Simulation summary

According to PBEsol, the band of the antisymmetric N-H stretch of NH2 bonded to Hf (2 modes per cell) at the reacting site before the step N-H* + N-Hf(NH2)3* → (N)2Hf(NH2)2* + NH3 (earlier: HfCl4 binds at N-H and loses Cl as HCl, then NH3 replaces the grafted group's Cl with NH2, releasing HCl (three times)) on AlN(10-10) passivated with one NH2 group on every outermost Al and one H atom on every outermost N (cell covering 0.9 square nanometres) (remark: another conformer than in r2SCAN+rVV10) has a harmonic wavenumber (intensity-weighted mean) of 3502 cm-1.
According to HSE06, a near-interfacial V_Si center in an Al2O3-on-Si(001) stack (interface 1 (upper (001) face of Si, against Al2O3), 8.6 Å into the Si, site coordinated by 4 Si, EF at VBM of Si, Si reference) (remark: one site in one model; the defect moves or rebonds away from this site; not checked against measurements) has a formation energy (charge -1) of 4.73 eV.
At the harmonic transition-state theory on RPBE//rev-vdW-DF2 level, the reaction Al(hfac)Cl* → Al(hfac)* + Cl* on Al/Cu-terminated η2-CuAl(001) (axes b < c < a) (hfac: hexafluoroacetylacetonate) shows a log10 of the forward rate constant in s⁻¹ (200 °C) of 4.2, a log10 of the forward rate constant in s⁻¹ (300 °C) of 5.7, a log10 of the forward rate constant in s⁻¹ (400 °C) of 6.7 and a log10 of the backward rate constant in s⁻¹ (300 °C, per site at unit coverages) of 9.5.
According to r²SCAN+rVV10 on rev-vdW-DF2 geometries, an ordered monolayer of the phosphonic acid C18H39O3P (R-PO(OH)2 → RPO3H* + ½ H2, R = octadecyl) on bare WC(0001), ending in W (surface density 3.42 molecules per nm², 1 in each cell) (remark: this kind of calculation missed its lab check; such changes were mostly too negative) has a change in work function on coating of -2.69 eV.
At the r²SCAN+rVV10 level, the band of the symmetric C-H stretch of CH3 bonded to Si (3 modes per cell) at the reacting site after the step SiMe3(NMe2) → SiMe3* + NMe2* on dehydroxylated α-quartz SiO2(0001) with a siloxane-bridge termination (cell covering 1.4 square nanometres) (remark: such values missed their lab check in r2SCAN+rVV10; the product may have lower forms) shows a harmonic wavenumber (intensity-weighted mean) of 3021 cm-1, an anharmonic wavenumber (Morse estimate) of 2894 cm-1 and a harmonic wavenumber with D in place of H of 2171 cm-1.
According to PBEsol + Kubo-Greenwood, Ar randomly substituted for W in wolfram (space group Im-3m) (N_defects/N_sites = 6.0/100, static ions, directional average) (remark: spin-orbit coupling, which is left out, would probably raise it) has a residual resistivity of 71.1 μΩ cm and a residual resistivity per defect concentration of 12 μΩ cm per % of sites.
According to HSE06-D3(BJ)//r²SCAN+rVV10, the etch step (*P)2(*PF)GaF → the surface without it + GaF(g) (GaF leaving; once the site has reacted with 1 F2) on bare GaP(110) (1.25 nm² cell) (remark: not checked against measurements; a spin crossing wasn't calculated; a structure isn't fully relaxed; it's only for a move to another site; its electronic state is in doubt; the saddle may be that of another motion) has an activation barrier of 3.36 eV and a reverse barrier (from the adsorbed products) of 1.35 eV.
According to HSE06 ΔSCF on r²SCAN+rVV10 geometries, a surface Cu atom (bonded to O, and to Cl of the adsorbate; 0.7 Å below the adsorbate-free surface's top heavy atom; Cu-O 1.85 Å, Cu-adsorbate Cl 2.10 Å) beside reacted SiCl4 (split into Cl3Si (on Cu and O) and Cl (on Cu)) on bare (111) face of Cu2O (coverage 0.81 × 10¹⁴ cm⁻²) (remark: its lab check passed, but had no case like this; another termination may be more stable; the surface is metastable, as it has a lower form; includes a rearrangement of the slab; other products may be lower; less sure for a transition metal in a compound) has a core-level Cu 2p3/2 binding-energy shift (relative to the substrate's own line) of 0.33 eV.
According to RPBE + harmonic transition-state theory on rescaled rev-vdW-DF2 geometries and vibrations, inward diffusion of N at the Mo/Si-terminated tetragonal MoSi2(110) surface (the most weakly bound atom of an adsorbed layer of 9.3 N atoms/nm² (5 per cell), with the others left on the surface, from its most stable site up to 2.15 Å deep to that 2.15 to 4.3 Å deep) (remark: not checked against measurements; the layer reconstructs the surface, and other reconstructions may be lower; a whole plane shifted sideways, so it may depend on the slab's size) has a log10 of the rate constant in s⁻¹ (200 °C) of -23.7, a log10 of the rate constant in s⁻¹ (300 °C) of -17.3 and a log10 of the rate constant in s⁻¹ (400 °C) of -12.8.
According to rev-vdW-DF2, an ordered monolayer of C6H6O (R-OH → RO* + H*, R = phenyl, H* on a surface anion) on bare hexagonal La2O3(0001) (surface density 4.99 molecules per nm², 2 in each cell) (remark: not checked against measurements; includes a rearrangement of the surface) has a reaction energy per molecule (from the uncoated surface and the gas, negative if favourable) of -1.65 eV and a reaction energy per area (from the uncoated surface and the gas, negative if favourable) of -8.2 eV/nm².
According to r²SCAN+rVV10, a free-standing (001) film of 8 cation layers cut from tetragonal (P42/nmc) Hf0.5Zr0.5O2 (indexed on a 3.6 × 3.6 × 5.2 Å cell, Hf and Zr in alternate planes, with 2 × (O replaced by 2 F) on each face per 26 Å² cell) (remark: not checked against measurements; it may have no barrier to the lower form; only metastable) has an effective coordination number in cation layer 7 (counted from the face with the higher vacuum level) of 6.9 and an effective coordination number in cation layer 8 (counted from the face with the higher vacuum level) of 6.5.
According to G0W0@ωB97X-D3(BJ)//ωB97X-D3(BJ), gaseous Y(NMe2)2(OH) (name: bis(dimethylamido)(hydroxo)yttrium) (remark: not checked against measurements) has a binding energy of occupied level 1 (counted from the highest, with levels of like energy grouped) of 7.7 eV, a binding energy of occupied level 2 (counted from the highest, with levels of like energy grouped) of 8.0 eV, a binding energy of occupied level 3 (counted from the highest, with levels of like energy grouped) of 9.9 eV, a binding energy of occupied level 4 (counted from the highest, with levels of like energy grouped) of 10.5 eV, a binding energy of occupied level 5 (counted from the highest, with levels of like energy grouped) of 11.0 eV and a binding energy of occupied level 6 (counted from the highest, with levels of like energy grouped) of 12.6 eV.
According to PBEsol ΔSCF on r²SCAN+rVV10 geometries, a surface Ti atom (bonded to H and 5 N; 0.1 Å above the adsorbate-free surface's top heavy atom) beside the adsorbed product of the step MeOH → OMe* + H* (MeOH dissociates at a bond to H) on bare (100) face of TiN (coverage 0.86 × 10¹⁴ cm⁻²) (remark: its lab check passed, but had no case like this; the program warned about the relaxation's electronic state; the product may have lower forms) has a core-level Ti 2p3/2 binding-energy shift (relative to the substrate's own line) of 0.15 eV.
At the one-shot HSE06 on r²SCAN+rVV10 orbitals and geometries level, a free-standing (111) film of 6 cation layers cut from polar orthorhombic (Pca21) ZrO2 (polar axis c, with 1 × (OH⁻ added on the positive face and H⁺ added on the negative face), doped with 2 N for O and 1 O vacancy per 46 Å² cell, dopants in the middle layers) (remark: not checked against measurements; the doped film is only metastable) shows a solution energy (taking up NH3 and giving off H2O) of 2.817 eV per N.
At the r²SCAN ΔSCF on r²SCAN+rVV10 geometries level, a surface O atom (bonded to 2 Hf, and to S of the adsorbate; accepting an H bond from O; 2.1 Å below the adsorbate-free surface's top heavy atom) beside adsorbed atomic S on amorphous HfO2 with 6.7 OH per nm² (coverage 0.84 per nm²) (remark: its lab check passed, but had no case like this; one small patch, and a learned potential made the glass; a bond of the surface opens) shows a core-level O 1s binding energy (from the vacuum level of the adsorbate-free surface, calibrated to one measured line) of 536.07 eV, a core-level O 1s binding-energy shift (relative to the substrate's own line) of 1.72 eV, an initial-state part of the O 1s shift (relative to the substrate's own line) of 1.51 eV and a final-state (screening) part of the O 1s shift (relative to the substrate's own line) of 0.21 eV.
According to HSE06 ΔSCF on r²SCAN geometries, an In atom (with a share of the trapped electrons; neighbours O at 2.17, 2.20, 2.23 and 2.44 Å; nearest metal In at 2.83 Å; 1.68 Å from the defect) at an O vacancy (charge 0; the missing O was bonded to 2 In and 1 Ga; nearest metals In at 1.7 Å, In at 1.9 Å, Ga at 2.0 Å, In at 3.6 Å and In at 3.8 Å) in amorphous In-Ga-O with In:Ga = 2:1 (remark: not checked against measurements; a learned potential made the glass) has a core-level In 3d binding-energy shift (relative to its element's mean in the defect-free film) of -0.41 eV.
According to LDA, monoclinic (P21/c) HfO2 with La on 3.12% of the cation sites, Y on 3.12% of the cation sites and compensating vacancies on 1.56% of the O sites (stress-free, one quasi-random Hf30LaYO63 cell) (remark: not checked against measurements) has a shortest edge of the pseudocubic cell of 5.070 Å, a middle edge of the pseudocubic cell of 5.166 Å and a longest edge of the pseudocubic cell of 5.231 Å.
According to r2SCAN, interstitial Al in NbB2 (space group P6/mmm) (remark: not checked against measurements; the ideal crystal is unstable in this method; it pushes an atom of B off its site) has a solution energy (against bulk Al) of 7.97 eV.
According to r²SCAN+rVV10, a gain peak (mostly the symmetric C-H stretch of CH3 bonded to O; the higher in wavenumber of 2 such) in the infrared difference spectrum (after less before, reacting groups only, field normal to the surface, 20 cm-1 line width) of the step Si-H* + SiPh(OMe)3 → Si-SiPh(OMe)2* + MeOH on Si(100)-(2×1), with one H on each dimer atom (1.2 nm² cell) (remark: the product may have lower forms) has a harmonic wavenumber of 2988 cm-1.
At the PBEsol level, Ti on Hf's site in a stack of amorphous HfO2 between Ru(0001) electrodes (2.8 Å from the electrode's outer plane at interface 1, at a site bonded to 5 O + 3 Ru, 10.5×10¹³ per cm²) (remark: one site in one model) shows a number of Bader electrons that the electrode gains from the defect of -0.08 and a Bader charge of the Ti atom of 1.96 e.
According to rev-vdW-DF2//r²SCAN+rVV10, the reaction Ca(C2H5)* + F* + C2H6(g) → Ca(C2H5)2* + HF(g) at a top Ca atom (originally bonded to 7 F) on CaF2 (111) surface (simulation cell with a 1.52 nm² cross-section parallel to the surface) (remark: not checked against measurements) has a reaction energy of the ligand's uptake of 3.30 eV.
According to HSE06-D3(BJ)//r²SCAN+rVV10, the reaction Y(SCH3)* + CH3SH(g) → Y(SCH3)2* + H* (on O) at a top Y atom (originally bonded to 5 O) on bare bixbyite Y2O3(111) (1.94 nm² cell) (remark: not checked against measurements; a state may be metastable) has a reaction energy of the ligand's uptake of -1.34 eV.
According to r²SCAN+rVV10, a heterobilayer of PtSSe atop HfS2 obtained from AbC CaB stacking by shifting the upper layer 5/6 of the cell's long diagonal, Se-Pt-S from the bottom (bottom-up stacking notation with anions in capitals, lattice-matched by strain, the AbC AbC registry lies at 1/3) (remark: not checked against measurements) has an energy relative to AbC AbC stacking of 49.66 meV per unit cell, an interlayer spacing between the facing atomic planes of 3.465 Å and an electrostatic potential step (vacuum above minus below) of -666.9 mV.
According to ωB97X-D3(BJ), the reactant-side complex (gas-phase ligand exchange, MoH3Cl + AlH3 → MoH4 + AlH2Cl) (spin multiplicity 3) has a Al-Cl distance (bond that the reaction forms) of 4.84 Å and a Al-Cl Mayer bond order (bond that the reaction forms) of 0.00.